DFT results

Within r2SCAN+rVV10, AlMe2Cl adsorbed on GaN(0001), with H on three in four of the top Ga atoms (coverage 0.95 per nm², intact) (remark: not checked against measurements; the slab has an unscreened polarization field; a bond of the surface opens) is found to have an adsorption energy relative to half a free dimethylaluminum chloride molecule, [AlMe2Cl]2 of -1.22 eV.
Within ωB97M-V//r2SCAN+rVV10, AlMe2Cl adsorbed on bare Ge(100), with buckled dimers (p(2×2)) (coverage 0.78 per nm², intact) (remark: the same calculation in r2SCAN+rVV10 missed its lab check; at best metastable, as a reacted form is lower in r2SCAN+rVV10) is found to have an adsorption energy relative to half a free dimethylaluminum chloride molecule, [AlMe2Cl]2 of -0.89 eV.
Within r2SCAN+rVV10, one HF molecule on free-standing graphene with a six-atom hole (one ring) whose 6 rim atoms are replaced by N (remark: r2SCAN+rVV10 missed its lab check on the few such cases measured) is found to have an energy of physisorption (negative if energetically favourable) of -0.560 eV and an energy difference between the permeation transition state and the physisorbed state of 0.38 eV.
Within r2SCAN+rVV10, AlCl3 adsorbed on chlorinated α-Al2O3(0001), with 5.1 terminal Cl and 5.1 bridging OH per nm² (coverage 0.73 per nm², intact) (remark: not checked against measurements) is found to have an adsorption energy per half Al2Cl6 molecule consumed, free Al2Cl6 as reference of -0.02 eV.
AlMe2Cl adsorbed on α-cristobalite SiO2(101) with 4.9 Cl per nm² (coverage 0.61 per nm², intact) was studied in rev-vdW-DF2//r2SCAN+rVV10 (remark: not checked against measurements; at best metastable, as a reacted form is lower in r2SCAN+rVV10), where its adsorption energy relative to half a free dimethylaluminum chloride molecule, [AlMe2Cl]2 equals 0.24 eV.
BH3 adsorbed on Si(100)-(2×1), with one Cl on each dimer atom (coverage 0.85 per nm², intact) was studied in HSE06-D3//r2SCAN+rVV10 (remark: not checked against measurements; at best metastable, as a reacted form is lower in r2SCAN+rVV10), where its adsorption energy per half B2H6 molecule consumed, free B2H6 as reference equals 0.74 eV.
Within r2SCAN+rVV10, AlCl3 adsorbate on a bare β-Si3N4(0001) slab (coverage 0.67 per nm², intact) (remark: not checked against measurements; the surface is metastable, as it has a lower form; at best metastable, as a reacted form is lower in r2SCAN+rVV10) is found to have an adsorption energy per half Al2Cl6 molecule consumed, free Al2Cl6 as reference of -3.49 eV.